Calculated properties

Q: What does HSE give for the Au2TlKTe2(11-20) surface (P-3m1) (film thickness 9.3 Å)?
A: The calculated lowest direct band-gap energy E_dir is 2.140 eV.

Q: What does HSE give for the (11-20) surface of CdHgS2 (P3m1) (6.2 Å film)?
A: The calculated lowest direct band-gap energy E_dir is 2.591 eV.

Task: estimate the HSE03 result for the (11-20) surface of InGaAl3P5 (R3m) (3.9 Å film).
Answer: calculated lowest direct band-gap energy E_dir 2.786 eV

Q: What does HSE03 give for the TaBa2RbO5(1 0 0) surface (Immm) (film thickness 8.1 Å)?
A: The calculated lowest direct band-gap energy E_dir is 3.226 eV.

Q: What does GW (G0W0@PBEsol) give for the (10-10) surface of Ba2MgF6 (P-3m1) (5.0 Å film) (remark: doubtful)?
A: The calculated lowest direct band-gap energy E_dir is 8.132 eV.

Task: estimate the HSE result for the Sr4SbBr5(1 0 0) surface (C2/m) (film thickness 9.2 Å).
Answer: calculated lowest direct band-gap energy E_dir 2.333 eV

Q: What does HISS give for the ZnSr2PAs(1 0 0) surface (P2_1/m) (film thickness 14.1 Å)?
A: The calculated lowest direct band-gap energy E_dir is 1.349 eV.

As measured, CuBaSeF (P4/nmm) has a band gap of 3.0 eV (P4/nmm, 298 K, bulk, undoped).
Task: estimate the HSE result for CuBaSeF (P4/nmm).
Answer: calculated lowest direct band-gap energy E_dir 2.605 eV

Task: estimate the HSEsol result for the Cs5H4Br(1 1 0) surface (C2/m) (film thickness 13.0 Å).
Answer: calculated lowest direct band-gap energy E_dir 2.947 eV

Task: estimate the MS0 result for the InAgRbCl6(1 0 0) surface (C2) (film thickness 13.8 Å) (remark: doubtful: the gap is so narrow that the bands may be crossed or inverted).
Answer: calculated lowest direct band-gap energy E_dir 0.083 eV

Q: What does r²SCAN give for the OsBa2H6(1 1 1) surface (Fm-3m) (film thickness 13.8 Å)?
A: The calculated lowest direct band-gap energy E_dir is 2.026 eV.

Q: What does HSE give for the TlFr4Br5(1 0 0) surface (I4) (film thickness 11.3 Å)?
A: The calculated lowest direct band-gap energy E_dir is 4.864 eV.

Task: estimate the HSE result for the Ga2InAs3(1 0 0) surface (C2) (film thickness 18.4 Å).
Answer: calculated lowest direct band-gap energy E_dir 1.270 eV

Q: What does r²SCAN give for the Ga2NAs(11-20) surface (R3m) (film thickness 3.6 Å)?
A: The calculated lowest direct band-gap energy E_dir is 2.558 eV.

Q: What does r²SCAN give for AlCo2Ta2Sb (I-42d)?
A: The calculated lowest direct band-gap energy E_dir is 1.114 eV.

Q: What does vdW-DF3-opt1 give for the GaZn2NO2(1 0 0) surface (Cmc2_1) (film thickness 4.8 Å)?
A: The calculated lowest direct band-gap energy E_dir is 1.555 eV.

Q: What does r²SCAN give for orthorhombic perovskite AlScO3?
A: The calculated lowest direct band-gap energy E_dir is 5.363 eV.

Q: What does HSE give for the (100) surface of HgZnTe2 (Pmn21) (6.6 Å film)?
A: The calculated lowest direct band-gap energy E_dir is 1.918 eV.

As measured, bulk In2O3 (Ia-3) has a band gap of 2.6 eV.
Q: What does r2SCAN+D3(BJ)-ATM give for the In2O3(11-20) surface (R-3) (film thickness 5.5 Å)?
A: The calculated lowest direct band-gap energy E_dir is 1.644 eV.

Task: estimate the vdW-DF2 result for the GaNa4I5(1 1 0) surface (C2/m) (film thickness 8.6 Å).
Answer: calculated lowest direct band-gap energy E_dir 3.083 eV

Q: What does r²SCAN give for the SnGe2(0 0 1) surface (I4_1/amd) (9.0-Å-thick slab passivated with hydrogen)?
A: The calculated lowest direct band-gap energy E_dir is 0.976 eV.

Q: What does HSEsol give for the Sn4Pb2S3Se3(1 1 0) surface (P2/m) (film thickness 10.8 Å)?
A: The calculated lowest direct band-gap energy E_dir is 0.704 eV.

Task: estimate the r2SCAN+D3(BJ) result for a freestanding sheet of ZrHf2S2Se4 (C2/m) (2L).
Answer: calculated lowest direct band-gap energy E_dir 1.062 eV

Q: What does r²SCAN give for the RhAgCs2F6(1 1 0) surface (Fm-3m) (film thickness 12.4 Å)?
A: The calculated lowest direct band-gap energy E_dir is 1.390 eV.